First-principles data

With r²SCAN, we obtain for AgIn3 (Pm-3m) a crystal density of 8.04 g/cm³, a decomposition energy (negative if stable) of 100 meV atom⁻¹, an energy of cohesion of 2.47 eV/atom and a DOS at EF of 0.44 per eV per atom.
Calculations on SrPb2Sn (P3m1) with r²SCAN yield an atomic volume of 31 Å³/atom.
With r²SCAN, we obtain for NaPSn (R3m) an atomic volume of 26 Å³/atom.
Calculations on ThSi2-type BaGe2 with isotropic Eliashberg theory in PBEsol yield an isotropic Eliashberg Tc of 4.4 K.
Calculations on Ca2H4Pd (I4/mmm) (temperature: 600, bands: hse06, doping: 20) with Boltzmann transport with scattering in proportion to the density of states (r2SCAN's bands fitted to HSE06's, with spin-orbit coupling) yield a thermoelectric power for 10²⁰ electrons/cm³ at 600 K assuming a relaxation time inversely proportional to the density of states of -214 μV/K and a p-type Seebeck coefficient S (10²⁰ cm⁻³, 600 K, DOS-proportional scattering) of 199 μV/K.
With r²SCAN, we obtain for La4Bi2O6(SO4)Se2 (Pc) a crystal density of 6.40 g/cm³ and an energy of cohesion of 5.54 eV/atom.
With r2SCAN+rVV10, we obtain for BHf (Cmcm) a magnetization M of 0.0 μB/atom.
Calculations on CdF3Na (R-3) with r²SCAN yield a magnetization M of 0.0 μB/atom.
With r2SCAN+rVV10, we obtain for K2HfS2F2 (Pbam) a formation enthalpy of -2.6 eV/atom.
Calculations on GaSe4TlZn (I-4) with r2SCAN, averaged at 300 K yield an average hole effective mass of 0.66 m0.
With r2SCAN+rVV10, we obtain for SbZr3 (I-42m) a magnetization M of 0.0 μB/atom.
Calculations on LiBi(CO3)2 (Pmc21) with r²SCAN yield a r2SCAN electronic dielectric constant of 3.26.
Calculations on cubic CaCl3K with HSE yield a calculated energy band gap of 6.1 eV.
Calculations on AsBaNa (P-62m) with r2SCAN+rVV10 yield an atomic volume of 30 Å³/atom.
Calculations on PTl (P3_121) with r²SCAN yield a magnetization M of 0.0 μB/atom.
With r²SCAN, we obtain for delafossite AgLuO2 a static dielectric constant ε0 of 10.